AlAuLi₂As₂ (No. 33), (100) slab by r2SCAN => surface energy 0.56 J/m2
Nb₃TmO₆ (No. 182), (0001) slab by r2SCAN => surface energy 1.76 J/m2
BiAlNaSb₃ (No. 62), (102) slab by r2SCAN+rVV10 => surface energy 0.58 J/m2
V₃Hg₂AgSr₂O₁₂ (No. 142), (001) slab by r2SCAN (remark: may be polar) => surface energy 0.72 J/m2
SnAu₆Ge₃Si₆P₁₂ (No. 160), (41-50) slab by r2SCAN (remark: perhaps lowered by a distortion) => surface energy 0.92 J/m2
Pt₃ZnO₄ (No. 218), (100) slab, another cut by r2SCAN => surface energy 1.16 J/m2
Sc₅Si₂S₃ (No. 65), (010) slab by r2SCAN => surface energy 0.62 J/m2
LiSc2Al5 (I4/mmm), (213) surface by r2SCAN+rVV10 => surface energy 1.68 J/m2
LiGeTe₂ (No. 2), (100) slab by r2SCAN => surface energy 0.14 J/m2
SnRuMn (No. 216), (111) slab by r2SCAN => surface energy 1.21 J/m2
Pd₅Li₆As (No. 189), (11-20) slab by r2SCAN => surface energy 0.93 J/m2
RuAsSe (No. 2), (001) slab by r2SCAN+rVV10 => surface energy 1.27 J/m2
CdAsP (I212121), (211) surface by r2SCAN+rVV10 => surface energy 0.74 J/m2
SiBCP (P3m1), (0001) surface by r2SCAN (remark: may be polar) => surface energy 2.75 J/m2
Bi₂SrO₆ (No. 162), (2-1-12) slab by r2SCAN (remark: may be polar) => surface energy 0.85 J/m2
AlScO₃ (No. 62), (001) slab by r2SCAN => surface energy 0.66 J/m2